First-principles data

formula	theory	remark	log10 k_uni (s⁻¹) in the high-pressure limit at 200 °C	log10 k_uni (s⁻¹) in the high-pressure limit at 300 °C	log10 k_uni (s⁻¹) in the high-pressure limit at 400 °C
gas-phase reaction BH2(NiPr2) → BH3 + iPrN=CMe2	transition-state theory on ωB97M(2)//PBE0-D3(BJ)	not checked against measurements; the saddle lies below the separated products	-7.7	-3.9	-1.3
the gas-phase reaction TaF4(OiPr) → TaF4(OH) + propene	transition-state theory on PBE0-D3(BJ)	not checked against measurements	-7.4	-3.8	-1.3
the gas-phase reaction GaMe2(OEt) → GaHMe2 + MeCHO	transition-state theory on CCSD(T)//PBE0-D3(BJ)	not checked against measurements; the saddle lies below the separated products	-2.1	0.6	2.5
gas-phase reaction Ti(tBu)(OMe)3 → TiH(OMe)3 + Me2C=CH2	transition-state theory on r2SCAN-D4//PBE0-D3(BJ)	not checked against measurements	-3.1	-0.2	1.8